Simulation summary

the gas-phase formation of Mo(CH3O)3Cl2 and HCl from Mo(CH3O)2Cl3 and CH3OH by protonolysis was studied in ωB97X-D3(BJ), where its Mo-Cl distance (reacting bond in the first reactant) equals 2.24 Å, its Mo-Cl Mayer bond order (reacting bond in the first reactant) equals 1.12, its Hirshfeld charge on the Mo in the first reactant equals 0.78 e, its H-O distance (reacting bond in the second reactant) equals 0.96 Å and its H-O Mayer bond order (reacting bond in the second reactant) equals 0.98.
Within ωB97X-D3(BJ), the transition state for conversion of MoOCl4 and CH3SH into MoO(CH3S)Cl3 and HCl by homogeneous vapor-phase protonolysis (reaction path with 2S+1 = 1) is found to have a Mo-Cl distance (breaking bond) of 2.76 Å, a Mo-Cl Mayer bond order (breaking bond) of 0.49, a H-S distance (breaking bond) of 1.60 Å, a H-S Mayer bond order (breaking bond) of 0.47, a Mo-S distance (forming bond) of 2.51 Å and a Mo-S Mayer bond order (forming bond) of 0.80.